r²SCAN ΔSCF on r²SCAN+rVV10 geometries gives a surface Co atom (bonded to 9 Co, and to O of the adsorbate; level with the adsorbate-free surface's top heavy atom; one of 2 alike) beside reacted MoOCl4 (split into Cl2MoO (on Co) and 2 × Cl (on Co)) on adsorbate-free Co(0001) (coverage 1.19 per nm²) (remark: its lab check passed, but had no case like this; its calibration, in a metal, may not carry over; other products may be lower; about the mean of a spin-split line) a core-level Co 2p3/2 binding energy (from the Fermi level, calibrated to one measured line) of 778.33 eV.
r²SCAN ΔSCF on r²SCAN+rVV10 geometries predicts that a surface Co atom (bonded to H and 7 Si; 0.5 Å below the adsorbate-free surface's top heavy atom; one of 2 alike) beside reacted trisilylamine (split into H7NSi3 (on Co and Si), H (on Co) and H (on Co and Si)) on uncovered (111) face of CoSi₂ with a terminal silicon–cobalt–silicon trilayer (coverage 0.91 per nm²) (remark: its lab check passed, but had no case like this; its calibration, in a metal, may not carry over; other products may be lower) has a core-level Co 2p3/2 binding energy (from the Fermi level, calibrated to one measured line) of 778.53 eV.